Simulation summary

r2SCAN meta-GGA run on cubic nickel disilicide in Fm3̄m, cubic, interstitial rhodium diffusion finished: Bader charge of Rh (in the lowest state) = -1.51 e, magnetic moment of Rh (in the lowest state) = 0 μB, relaxation volume (in the lowest state) = 11.3 Å³, shortest Rh-Si distance (in the lowest state) = 2.41 Å, shortest Rh-Ni distance (in the lowest state) = 2.77 Å
r2SCAN meta-GGA run on cubic ruthenium aluminide in Pm3̄m, cubic, rhodium replacing ruthenium (RhRu) finished: Bader charge of Rh = -2.02 e, magnetic moment of Rh = 0 μB, shortest Rh-Al distance = 2.59 Å, shortest Rh-Ru distance = 2.98 Å
r2SCAN meta-GGA run on cubic ruthenium monosilicide in Pm3̄m, cubic, interstitial rhodium atom (Rhᵢ) finished: Bader charge of Rh = -1.29 e, magnetic moment of Rh = 0 μB, relaxation volume = 27.7 Å³, shortest Rh-Si distance = 2.14 Å, shortest Rh-Ru distance = 2.22 Å
r2SCAN meta-GGA run on cubic tungsten mononitride in Pm3̄m, cubic, interstitial rhodium diffusion finished: Bader charge of Rh (at the transition state) = -0.26 e, magnetic moment of Rh (at the transition state) = 0 μB, relaxation volume (at the transition state) = 18.5 Å³, shortest Rh-N distance (at the transition state) = 2.07 Å, shortest Rh-W distance (at the transition state) = 2.40 Å
r2SCAN meta-GGA run on amorphous SiO₂ (densified) containing one interstitial Rh atom, q = 0, mean over supercells (remark: the glass is a bond-switching model) finished: Bader charge of Rh (at the start of migration) = 0.04 e, net spin moment (at the start of migration) = 1 μB, distance from Rh to its nearest atom (at the start of migration) = 1.97 Å, strain energy of the glass (at the start of migration) = 5.09 eV
r2SCAN meta-GGA run on cubic Ru1 Ti1 in Pm3̄m, cubic, rhodium replacing titanium (RhTi) finished: Bader charge of Rh = -0.56 e, magnetic moment of Rh = 0.97 μB, relaxation volume = -0.4 Å³, shortest Rh-Ru distance = 2.72 Å, shortest Rh-Ti distance = 2.97 Å
r2SCAN meta-GGA run on cubic iridium in Fm3̄m, cubic, decohesion at a (111) layer of rhodium atoms substituting for iridium, 1 Rh per 4 primitive in-plane unit cells (planar density 3.91 × 10¹⁴ cm⁻²), electrically neutral cell, fracture plane between layers 2.22 Å apart, Rh inside the crystal before fracture finished: Bader charge of Rh = 0.13 e, shortest Rh-Ir distance = 2.72 Å